Relaxed structures from a DFT study of interstitial H near the interface of Al2O3 on Ge(001)

They can include metastable forms and reference structures, such as a clean host or a free molecule. Learned potentials proposed many of the starting structures, and made any amorphous part.

A periodic cell (Al52Ge96H5O90, charge +1), relaxed in r2SCAN:
243
Lattice="11.3521 0 0 0 11.3521 0 0.9681 0.4424 29.8057" pbc="T T T"
O 8.531 8.74 0.081
Ge 5.032 10.569 0.416
Ge 2.068 1.95 0.515
Ge 4.405 4.226 0.48
Ge 7.483 1.421 0.682
Ge 10.606 4.88 0.732
Ge 1.087 6.54 0.815
Ge 7.473 7.438 0.836
Ge 9.886 9.704 0.877
Ge 3.37 0.319 1.885
Ge 5.988 2.935 1.914
Ge 0.313 3.035 1.911
Ge 3.094 5.743 1.952
Ge 5.848 8.801 1.972
Ge 8.867 5.855 2.105
Ge 0.255 8.474 2.072
Ge 8.787 0.069 2.182
Ge 1.776 10.125 3.213
Ge 4.489 7.258 3.324
Ge 10.302 1.557 3.377
Ge 7.357 4.41 3.365
Ge 4.652 1.596 3.495
Ge 1.779 4.307 3.457
Ge 7.353 10.004 3.534
Ge 10.207 7.233 3.623
Ge 0.387 0.145 4.766
Ge 8.825 2.98 4.773
Ge 5.958 5.862 4.772
Ge 3.112 8.688 4.752
Ge 6.005 0.135 4.902
Ge 3.184 2.952 4.899
Ge 0.34 5.749 4.864
Ge 8.793 8.656 4.968
Ge 4.586 4.435 6.245
Ge 10.241 4.364 6.247
Ge 1.734 7.246 6.222
Ge 4.544 10.059 6.236
Ge 10.283 10.115 6.24
Ge 1.757 1.529 6.28
Ge 7.445 1.568 6.261
Ge 7.368 7.207 6.297
Ge 6.01 3.002 7.648
Ge 0.322 8.658 7.64
Ge 3.171 0.115 7.683
Ge 8.872 0.165 7.679
Ge 0.307 2.961 7.668
Ge 3.159 5.837 7.658
Ge 8.836 5.793 7.664
Ge 5.963 8.662 7.674
Ge 4.595 1.566 9.076
Ge 10.267 1.569 9.118
Ge 1.732 4.4 9.083
Ge 7.438 4.38 9.081
Ge 4.559 7.249 9.086
Ge 10.263 7.233 9.067
Ge 1.736 10.062 9.068
Ge 7.421 10.084 9.075
Ge 6.017 5.827 10.437
Ge 6.039 0.185 10.51
Ge 3.129 2.937 10.501
Ge 8.834 2.974 10.523
Ge 11.681 5.833 10.521
Ge 3.132 8.659 10.488
Ge 8.86 8.659 10.479
Ge 0.358 11.493 10.486
Ge 4.587 4.405 11.806
Ge 4.565 10.091 11.847
Ge 10.29 4.358 11.925
Ge 7.445 7.208 11.863
Ge 10.274 10.123 11.882
Ge 1.73 1.496 12
Ge 7.462 1.571 11.996
Ge 1.733 7.288 11.96
Ge 3.218 5.813 13.235
Ge 6.025 8.692 13.174
Ge 5.95 3.044 13.29
Ge 8.845 5.773 13.298
Ge 11.613 2.889 13.415
Ge 11.643 8.752 13.372
Ge 3.19 11.397 13.424
Ge 8.987 11.539 13.399
Ge 1.837 4.349 14.614
Ge 4.616 7.295 14.572
Ge 7.4 10.114 14.586
Ge 4.662 1.512 14.729
Ge 10.18 7.303 14.68
Ge 7.426 4.363 14.762
Ge 1.532 10.261 14.959
Ge 10.077 1.759 15.079
H 3.687 8.245 15.321
Ge 11.703 5.819 15.803
Ge 6.459 0.501 15.967
Ge 6.239 6.108 15.967
Ge 8.559 8.582 16.035
Ge 3.117 2.835 16.092
Ge 7.868 2.525 16.384
Ge 11.837 0.603 16.51
O 7.473 7.24 16.688
H 10.956 5.056 16.921
O 1.407 6.93 16.886
O 1.744 1.957 17.068
Ge 1.898 8.799 17.055
O 6.343 3.15 17.387
O 9.105 9.482 17.41
H 5.966 11.483 17.353
O 3.539 9.03 17.534
O 3.56 3.564 17.66
O 5.737 5.864 17.696
O 11.742 11.016 17.988
O 8.673 2.332 18.058
O 6.457 9.14 18.191
Al 5.217 4.244 18.399
Al 6.574 7.327 18.539
Al 1.821 3.12 18.576
Al 0.882 6.656 18.586
Al 4.776 9.168 18.713
O 1.615 5.04 18.845
O 1.111 8.469 18.752
Al 7.02 2.417 18.99
O 11.389 3.011 19.004
Al 8.28 9.356 18.982
O 5.746 1.286 19.228
O 10.719 6.193 19.393
O 8.108 7.562 19.401
Al 11.534 9.944 19.38
Al 9.829 2.198 19.535
O 5.058 7.67 19.596
O 6.577 3.964 19.731
O 4.337 4.793 19.84
O 10.027 9.148 19.862
O 4.436 10.392 19.941
O 7.67 10.644 20.046
Al 11.193 4.523 20.075
O 2.481 2.99 20.225
Al 5.994 11.306 20.23
Al 2.68 4.904 20.341
O 8.091 1.873 20.354
Al 9.719 7.424 20.357
O 10.257 0.624 20.511
O 9.749 3.71 20.699
O 1.326 10.663 20.672
O 2.857 6.628 20.987
Al 3.081 10.475 21.108
Al 5.6 4.418 21.151
O 1.05 4.922 21.325
Al 4.488 7.489 21.27
Al 8.492 11.636 21.372
Al 8.39 3.096 21.631
Al 11.591 0.432 21.671
O 5.596 6.115 21.732
O 11.16 7.37 21.722
O 8.748 6.956 21.835
Al 2.711 2.382 21.882
O 3.435 0.642 22.025
Al 1.369 6.571 21.961
O 3.484 8.977 22.006
O 6.274 11.548 21.994
O 4.54 3.289 22.069
O 6.232 8.505 22.113
O 0.947 1.886 22.315
O 7.238 4.2 22.338
Al 7.034 6.962 22.304
O 8.831 1.641 22.576
O 8.488 10.311 22.687
Al 4.908 0.598 23.069
Al 10.02 7.086 23.068
Al 6.755 9.837 23.14
O 11.264 10.868 23.158
O 2.558 3.234 23.503
O 1.753 6.654 23.601
Al 4.278 3.448 23.829
Al 3.844 9.055 23.769
O 5.104 10.365 23.851
O 7.383 6.423 23.963
Al 9.753 10.23 23.991
Al 0.882 2.679 24.064
Al 7.101 4.566 24.109
O 10.389 5.766 24.224
O 9.995 8.436 24.183
O 4.823 1.819 24.322
Al 8.863 1.814 24.299
O 10.289 2.879 24.427
O 4.44 7.582 24.373
O 5.295 4.759 24.528
O 7.371 2.746 24.57
O 2.579 10.001 24.641
Al 1.039 10.897 24.574
Al 12.134 5.903 24.739
O 7.13 9.098 24.85
O 9.017 11.547 25.003
O 1.31 1.218 25.056
O 0.864 4.219 25.193
Al 9.934 4.384 25.4
Al 4.897 6.331 25.442
Al 7.642 7.445 25.39
O 11.201 10.051 25.586
O 8.155 4.698 25.674
Al 10.718 8.24 25.953
Al 5.172 1.453 26.067
O 12.018 6.965 26.143
O 6.576 11.712 26.189
Al 7.303 3.227 26.338
Al 6.423 9.954 26.296
O 9.048 7.62 26.42
Al 3.238 10.129 26.374
O 3.719 0.56 26.458
O 6.336 6.867 26.477
O 2.766 3.082 26.658
O 3.762 5.864 26.714
Al 8.391 11.659 26.75
Al 2.124 1.426 26.77
O 5.656 2.966 26.823
O 8.515 2.13 26.908
Al 0.909 3.823 26.972
O 2.753 8.49 26.965
O 4.874 9.579 26.957
O 10.447 4.041 27.055
O 1.689 10.954 27.226
Al 2.144 6.818 27.278
O 7.918 9.941 27.338
O 11.936 2.15 27.494
Al 11.263 10.557 27.451
Al 3.466 4.334 27.616
O 9.981 11.726 27.588
O 10.719 8.888 27.664
Al 10.14 2.26 27.773
O 1.775 5.073 27.873
Al 8.989 8.648 27.964
Al 6.402 6.808 28.287
Al 3.886 8.596 28.437
O 6.244 5.169 28.867
O 8.011 7.437 28.909
H 5.551 10.524 28.872
O 2.616 1.348 28.981
O 2.562 7.307 28.976
Al 2.139 11.027 28.998
O 5.259 7.781 29.074
H 10.982 5.054 29.168
O 11.775 10.784 29.307
O 9.613 2.597 29.433
O 3.963 3.761 29.364
O 3.303 9.907 29.453
O 7.33 0.742 29.654

A periodic cell (Al52Ge96H5O90, charge +1), relaxed in r2SCAN:
243
Lattice="11.3521 0 0 0 11.3521 0 0.9681 0.4424 29.8057" pbc="T T T"
O 8.529 8.749 0.071
Ge 5.025 10.579 0.409
Ge 2.064 1.961 0.511
Ge 4.402 4.237 0.476
Ge 7.481 1.43 0.674
Ge 10.599 4.888 0.723
Ge 1.082 6.548 0.807
Ge 7.467 7.448 0.825
Ge 9.883 9.713 0.87
Ge 3.362 0.327 1.88
Ge 5.983 2.943 1.907
Ge 0.303 3.043 1.906
Ge 3.085 5.749 1.95
Ge 5.837 8.808 1.964
Ge 8.857 5.863 2.096
Ge 0.247 8.48 2.067
Ge 8.779 0.075 2.177
Ge 1.764 10.134 3.209
Ge 4.475 7.267 3.324
Ge 10.289 1.566 3.376
Ge 7.346 4.419 3.36
Ge 4.643 1.606 3.489
Ge 1.766 4.314 3.455
Ge 7.341 10.012 3.528
Ge 10.196 7.241 3.615
Ge 0.371 0.149 4.765
Ge 8.809 2.988 4.772
Ge 5.943 5.867 4.769
Ge 3.092 8.697 4.753
Ge 5.991 0.142 4.898
Ge 3.17 2.956 4.894
Ge 0.324 5.757 4.861
Ge 8.779 8.661 4.962
Ge 4.568 4.441 6.242
Ge 10.225 4.373 6.246
Ge 1.707 7.257 6.226
Ge 4.528 10.068 6.234
Ge 10.261 10.12 6.239
Ge 1.742 1.533 6.276
Ge 7.425 1.577 6.262
Ge 7.353 7.213 6.293
Ge 3.151 0.119 7.684
Ge 8.85 0.17 7.677
Ge 0.29 2.966 7.66
Ge 5.986 3.007 7.654
Ge 3.139 5.848 7.65
Ge 8.815 5.797 7.665
Ge 0.285 8.661 7.654
Ge 5.946 8.669 7.668
Ge 4.572 1.567 9.086
Ge 10.249 1.576 9.109
Ge 1.714 4.411 9.07
Ge 7.416 4.388 9.086
Ge 10.218 7.236 9.094
Ge 4.543 7.255 9.079
Ge 1.711 10.065 9.066
Ge 7.398 10.087 9.075
Ge 5.994 5.838 10.443
Ge 6.019 0.178 10.518
Ge 3.103 2.957 10.495
Ge 8.815 2.975 10.518
Ge 11.66 5.828 10.519
Ge 3.109 8.655 10.479
Ge 8.798 8.661 10.514
Ge 11.684 11.503 10.478
Ge 4.569 4.416 11.808
Ge 4.519 10.096 11.846
Ge 10.26 4.363 11.925
Ge 7.355 7.225 11.929
Ge 10.243 10.129 11.869
Ge 1.694 1.535 11.979
Ge 7.446 1.573 11.994
Ge 1.71 7.287 11.953
Ge 3.181 5.802 13.248
Ge 5.947 3.057 13.282
Ge 8.829 5.79 13.297
Ge 5.887 8.693 13.274
Ge 11.642 8.781 13.336
Ge 11.56 2.878 13.428
Ge 3.157 11.455 13.365
Ge 8.959 11.523 13.396
Ge 1.814 4.314 14.619
Ge 10.188 7.327 14.65
Ge 7.365 10.102 14.59
Ge 4.667 1.511 14.7
Ge 4.522 7.22 14.74
Ge 7.468 4.322 14.752
Ge 1.67 10.177 14.901
Ge 10.127 1.645 15.118
Ge 11.754 5.886 15.774
Ge 6.456 0.505 15.961
Ge 6.286 6.047 15.976
Ge 8.558 8.577 16.014
Ge 3.127 2.804 16.085
Ge 2.802 8.356 16.124
Ge 7.942 2.479 16.36
Ge 0.576 0.471 16.52
O 7.495 7.219 16.674
O 1.487 7.078 16.79
H 11.058 5.247 16.998
O 1.784 1.909 17.069
H 5.93 11.521 17.346
O 6.391 3.146 17.369
O 9.098 9.494 17.378
O 3.59 3.546 17.641
O 5.769 5.848 17.704
O 3.376 8.97 17.678
O 8.714 2.318 18.049
O 6.435 9.127 18.132
O 11.712 11.033 18.053
Al 5.254 4.22 18.389
Al 0.93 6.683 18.496
Al 6.591 7.327 18.526
Al 1.855 3.124 18.555
H 2.074 8.68 18.607
Al 4.78 9.157 18.706
O 1.687 5.087 18.779
Al 7.058 2.411 18.968
O 11.421 3.048 18.972
Al 8.319 9.361 18.964
O 1.225 8.395 19.053
O 5.774 1.288 19.209
O 10.756 6.22 19.327
O 8.124 7.577 19.381
Al 11.576 9.94 19.409
Al 9.87 2.199 19.517
O 5.081 7.673 19.597
O 6.612 3.949 19.726
O 4.372 4.783 19.822
O 10.055 9.143 19.825
O 4.444 10.398 19.915
Al 11.202 4.555 20.034
O 7.685 10.637 20.025
O 2.501 3.013 20.209
Al 6.012 11.308 20.212
O 8.121 1.867 20.338
Al 2.713 4.933 20.306
Al 9.753 7.424 20.332
O 10.282 0.634 20.515
O 9.77 3.723 20.668
O 1.355 10.689 20.688
O 2.924 6.616 21.02
Al 5.628 4.416 21.137
Al 3.106 10.495 21.111
O 1.069 4.955 21.264
Al 4.533 7.497 21.285
Al 8.516 11.643 21.355
Al 8.413 3.102 21.605
Al 11.615 0.455 21.673
O 5.638 6.111 21.716
O 11.173 7.374 21.696
O 8.774 6.959 21.81
Al 2.737 2.406 21.868
Al 1.396 6.592 21.928
O 3.461 0.664 22.014
O 3.51 8.996 22.001
O 6.289 11.545 21.976
O 4.568 3.29 22.06
O 6.245 8.5 22.105
O 0.971 1.909 22.309
O 7.268 4.203 22.328
Al 7.067 6.962 22.288
O 8.847 1.651 22.562
O 8.504 10.316 22.67
Al 10.043 7.093 23.05
Al 4.931 0.612 23.06
Al 6.77 9.842 23.126
O 11.279 10.886 23.156
O 2.58 3.257 23.492
O 1.741 6.678 23.579
Al 4.301 3.458 23.819
Al 3.858 9.068 23.764
O 5.122 10.376 23.841
O 7.409 6.43 23.949
Al 9.767 10.238 23.979
Al 0.905 2.694 24.057
Al 7.121 4.573 24.096
O 10.398 5.773 24.211
O 10.014 8.444 24.166
O 4.837 1.827 24.316
Al 8.878 1.824 24.284
O 10.305 2.888 24.419
O 4.449 7.587 24.357
O 5.315 4.769 24.517
O 7.385 2.752 24.559
O 2.593 10.014 24.637
Al 1.052 10.91 24.571
Al 12.143 5.915 24.724
O 7.144 9.104 24.837
O 9.027 11.555 24.989
O 1.327 1.232 25.05
O 0.879 4.232 25.184
Al 9.946 4.393 25.388
Al 4.907 6.339 25.43
Al 7.655 7.451 25.377
O 11.212 10.06 25.579
O 8.167 4.706 25.664
Al 10.729 8.248 25.942
Al 5.182 1.461 26.062
O 12.029 6.975 26.132
O 6.586 11.719 26.179
Al 7.315 3.234 26.325
Al 6.433 9.961 26.282
O 9.06 7.629 26.407
Al 3.248 10.14 26.37
O 3.729 0.57 26.458
O 6.346 6.875 26.464
O 2.774 3.093 26.655
O 3.771 5.875 26.704
Al 8.402 11.667 26.736
Al 2.134 1.437 26.77
O 5.669 2.974 26.814
O 8.524 2.138 26.9
O 4.884 9.586 26.944
Al 0.918 3.834 26.963
O 10.457 4.05 27.045
O 2.761 8.501 26.959
O 1.697 10.964 27.22
Al 2.15 6.828 27.269
O 7.928 9.948 27.325
Al 11.27 10.564 27.444
O 11.943 2.161 27.488
Al 3.472 4.347 27.611
O 9.99 11.735 27.578
O 10.728 8.895 27.656
Al 10.147 2.269 27.765
O 1.782 5.085 27.866
Al 8.997 8.654 27.953
Al 6.405 6.816 28.276
Al 3.89 8.604 28.432
O 6.238 5.18 28.862
O 8.014 7.444 28.897
H 5.551 10.536 28.862
O 2.619 1.357 28.975
O 2.565 7.317 28.97
Al 2.142 11.035 28.994
O 5.265 7.791 29.065
H 10.979 5.061 29.158
O 11.778 10.791 29.302
O 9.614 2.602 29.425
O 3.961 3.771 29.36
O 3.308 9.916 29.446
O 7.326 0.751 29.65

A periodic cell (Al52Ge96H5O90, charge +1), relaxed in r2SCAN:
243
Lattice="11.3521 0 0 0 11.3521 0 0.9681 0.4424 29.8057" pbc="T T T"
O 8.517 8.752 0.084
Ge 5.013 10.58 0.405
Ge 2.058 1.959 0.517
Ge 4.394 4.233 0.479
Ge 7.474 1.427 0.677
Ge 10.59 4.886 0.716
Ge 1.072 6.545 0.808
Ge 7.457 7.448 0.831
Ge 9.874 9.713 0.873
Ge 3.355 0.327 1.882
Ge 5.975 2.942 1.909
Ge 0.293 3.044 1.903
Ge 3.076 5.747 1.947
Ge 5.824 8.808 1.962
Ge 8.85 5.862 2.094
Ge 0.239 8.479 2.066
Ge 8.77 0.073 2.18
Ge 1.754 10.136 3.202
Ge 4.463 7.267 3.319
Ge 10.28 1.567 3.372
Ge 7.338 4.42 3.356
Ge 4.635 1.605 3.49
Ge 1.756 4.315 3.452
Ge 7.328 10.012 3.527
Ge 10.187 7.24 3.614
Ge 3.079 8.7 4.743
Ge 0.363 0.151 4.758
Ge 8.8 2.99 4.766
Ge 5.934 5.869 4.762
Ge 5.981 0.143 4.897
Ge 3.161 2.958 4.891
Ge 0.316 5.758 4.859
Ge 8.769 8.661 4.958
Ge 4.56 4.444 6.236
Ge 10.214 4.374 6.239
Ge 1.697 7.264 6.219
Ge 4.513 10.067 6.224
Ge 10.252 10.124 6.232
Ge 1.731 1.535 6.271
Ge 7.416 1.582 6.256
Ge 7.343 7.214 6.288
Ge 5.979 3.011 7.648
Ge 3.136 5.86 7.638
Ge 0.273 8.664 7.647
Ge 3.139 0.117 7.675
Ge 8.842 0.176 7.669
Ge 0.28 2.97 7.652
Ge 8.804 5.796 7.659
Ge 5.931 8.67 7.656
Ge 1.706 4.427 9.047
Ge 4.565 1.564 9.07
Ge 10.237 1.584 9.103
Ge 7.408 4.39 9.085
Ge 10.205 7.235 9.085
Ge 4.54 7.257 9.078
Ge 1.699 10.068 9.06
Ge 7.38 10.092 9.054
Ge 5.99 5.841 10.448
Ge 6.018 0.185 10.507
Ge 3.099 2.972 10.455
Ge 8.806 2.981 10.521
Ge 11.651 5.829 10.508
Ge 3.101 8.658 10.469
Ge 8.767 8.659 10.487
Ge 11.669 11.506 10.468
Ge 4.563 4.405 11.796
Ge 4.516 10.101 11.828
Ge 10.192 10.139 11.833
Ge 1.679 1.577 11.935
Ge 10.253 4.372 11.927
Ge 7.351 7.228 11.939
Ge 1.7 7.294 11.94
Ge 7.431 1.581 11.997
Ge 3.142 5.763 13.225
Ge 5.944 3.069 13.296
Ge 8.85 5.81 13.314
Ge 5.883 8.715 13.281
Ge 11.583 8.779 13.279
Ge 3.179 11.528 13.298
Ge 11.548 2.876 13.428
Ge 8.94 11.525 13.398
Ge 1.8 4.296 14.636
Ge 7.366 10.097 14.612
Ge 4.667 1.521 14.718
Ge 4.601 7.093 14.673
Ge 10.216 7.335 14.696
Ge 1.511 10.394 14.71
Ge 7.516 4.299 14.754
Ge 10.11 1.648 15.131
H 2.223 9.034 15.352
Ge 11.748 5.846 15.827
Ge 6.439 0.484 15.988
Ge 6.354 6.005 16.004
Ge 8.57 8.586 16.043
Ge 3.118 2.796 16.113
Ge 3.002 7.967 16.343
Ge 7.911 2.465 16.398
Ge 0.541 0.494 16.609
O 7.508 7.225 16.686
O 1.515 6.984 16.873
H 11.008 5.167 16.992
O 1.773 1.92 17.107
O 6.387 3.148 17.372
O 9.1 9.522 17.388
H 5.907 11.53 17.377
O 3.562 9.077 17.508
O 3.591 3.558 17.646
O 5.772 5.856 17.708
O 8.703 2.31 18.069
O 11.749 10.967 18.076
O 6.467 9.136 18.178
Al 5.247 4.226 18.407
Al 1.835 3.144 18.597
Al 0.97 6.717 18.646
Al 6.6 7.345 18.562
Al 4.796 9.172 18.722
O 1.686 5.064 18.832
Al 7.051 2.41 18.995
O 11.404 3.038 19.002
Al 8.361 9.368 19.003
O 5.777 1.271 19.202
O 1.266 8.298 19.194
O 10.733 6.174 19.355
O 8.141 7.575 19.396
Al 11.707 9.76 19.399
Al 9.858 2.2 19.563
O 5.063 7.668 19.592
O 6.6 3.954 19.726
O 4.363 4.775 19.833
O 10.068 9.149 19.838
O 4.453 10.4 19.933
O 7.696 10.645 20.05
Al 11.19 4.549 20.073
O 2.498 2.995 20.237
Al 6.019 11.303 20.229
Al 9.781 7.422 20.348
O 8.096 1.88 20.366
Al 2.713 4.907 20.364
O 10.251 0.673 20.56
O 9.763 3.713 20.712
O 1.355 10.684 20.701
Al 5.625 4.415 21.149
O 2.954 6.564 21.098
Al 3.094 10.471 21.105
O 1.061 4.952 21.305
Al 4.528 7.487 21.292
Al 8.524 11.645 21.375
Al 8.405 3.096 21.643
Al 11.607 0.426 21.664
O 5.653 6.113 21.708
O 11.166 7.365 21.728
O 8.772 6.96 21.825
Al 2.718 2.373 21.888
Al 1.397 6.604 21.949
O 3.451 0.644 22.027
O 3.51 8.982 22.008
O 6.272 11.535 21.995
O 4.561 3.293 22.069
O 6.241 8.5 22.115
O 0.958 1.883 22.326
O 7.252 4.196 22.347
Al 7.071 6.966 22.297
O 8.814 1.645 22.596
O 8.494 10.315 22.689
Al 4.914 0.598 23.074
Al 10.034 7.088 23.069
Al 6.76 9.844 23.134
O 11.263 10.871 23.163
O 2.569 3.239 23.504
O 1.72 6.698 23.609
Al 4.29 3.452 23.823
Al 3.848 9.059 23.768
O 5.112 10.368 23.866
O 7.397 6.426 23.962
Al 9.754 10.233 23.991
Al 0.89 2.681 24.062
Al 7.108 4.571 24.113
O 10.382 5.768 24.237
O 9.997 8.438 24.189
O 4.828 1.822 24.325
Al 8.861 1.818 24.312
O 10.288 2.882 24.44
O 4.443 7.585 24.374
O 5.302 4.764 24.53
O 7.369 2.751 24.587
O 2.583 10.005 24.644
Al 1.041 10.898 24.568
Al 12.128 5.909 24.739
O 7.135 9.102 24.85
O 9.018 11.548 25.014
O 1.312 1.219 25.059
O 0.872 4.224 25.192
Al 9.931 4.389 25.406
Al 4.901 6.334 25.439
Al 7.647 7.45 25.387
O 11.209 10.054 25.592
O 8.153 4.705 25.687
Al 10.721 8.242 25.955
Al 5.17 1.461 26.07
O 12.015 6.962 26.156
O 6.573 11.719 26.197
Al 7.299 3.234 26.348
Al 6.42 9.96 26.289
O 9.048 7.624 26.425
Al 3.239 10.131 26.372
O 3.72 0.562 26.463
O 6.337 6.874 26.477
O 2.766 3.08 26.659
O 3.767 5.867 26.716
Al 2.122 1.426 26.764
O 5.649 2.974 26.834
Al 8.388 11.664 26.755
O 8.508 2.136 26.926
Al 0.914 3.825 26.969
O 2.756 8.492 26.967
O 4.875 9.584 26.966
O 10.452 4.044 27.061
O 1.691 10.956 27.232
Al 2.146 6.817 27.275
O 7.912 9.946 27.341
Al 11.262 10.562 27.447
O 11.937 2.152 27.497
Al 3.474 4.332 27.609
O 9.979 11.731 27.596
O 10.716 8.895 27.671
Al 10.141 2.265 27.775
O 1.782 5.07 27.877
Al 8.984 8.654 27.958
Al 6.396 6.815 28.284
Al 3.885 8.602 28.438
O 6.239 5.177 28.872
O 8.004 7.443 28.909
H 5.535 10.543 28.856
O 2.615 1.349 28.991
O 2.557 7.312 28.976
Al 2.137 11.028 29
O 5.255 7.783 29.082
H 10.967 5.059 29.152
O 11.772 10.792 29.312
O 9.615 2.601 29.441
O 3.958 3.764 29.368
O 3.299 9.908 29.464
O 7.316 0.752 29.655
